{"compound": "pristine β-Si3N4(0001)", "system": "N atom (in C3H8N; bonded to 2 C, and to Si of the surface) of the adsorbed product of the step Hf(NEtMe)4 → Hf(NEtMe)3* + NEtMe*, 0.67 nm⁻² coverage", "method": "HSE06 ΔSCF on r²SCAN+rVV10 geometries", "remark": "not checked against measurements; the surface is metastable, as it has a lower form; the product may have lower forms", "ΔBE(N 1s) relative to N bonded to 2 C and 1 Hf in Hf(NEtMe)4(g) [eV]": 0.59}
{"compound": "α-cristobalite SiO2(101) with 4.9 single silanols per nm²", "system": "N atom (in C8H21HfN2; bonded to 2 C and Hf; one of 2 alike) of the adsorbed product of the step O-Hf(NEt2)3* → O-HfH(NEt2)2* + EtN=CHMe (earlier: Hf(NEt2)4 binds at O-H and loses NEt2 as HNEt2), coverage 0.61 per nm²", "method": "HSE06 ΔSCF on r²SCAN+rVV10 geometries", "remark": "not checked against measurements; the product may have lower forms", "core-level N 1s binding-energy shift (relative to N bonded to 2 C and Hf in gaseous Hf(NEt2)4) [eV]": 0.16}
{"compound": "uncovered (0001) face of ruthenium", "system": "N atom (in C6H18N3Sn; bonded to 2 C and Sn) of reacted Sn(NMe2)4 (split into C6H18N3Sn (on Ru) and C2H6N (on Ru)), 0.99 nm⁻² coverage", "method": "PBEsol ΔSCF on r²SCAN+rVV10 geometries", "remark": "not checked against measurements; other products may be lower; the hole is probably overscreened in this small cell; a charge-transfer final state, so the main line may lie higher", "vacuum-referenced N 1s binding-energy shift (using the adsorbate-free surface work function) relative to N bonded to 2 C and Sn in gaseous Sn(NMe2)4 [eV]": -0.24}
{"compound": "a-HfO2 functionalized with OH at 6.7 groups/nm²", "system": "N atom (bonded to 2 C and Hf) of intact adsorbed HfCp(NMe2)3, 0.84 nm⁻² coverage", "method": "HSE06 ΔSCF on r²SCAN+rVV10 geometries", "remark": "not checked against measurements; one small patch, and a learned potential made the glass; at best metastable, as a reacted form is lower; a bond of the surface opens", "ΔBE(N 1s) vs. N bonded to 2 C and 1 Hf in HfCp(NMe2)3(g) [eV]": -0.68}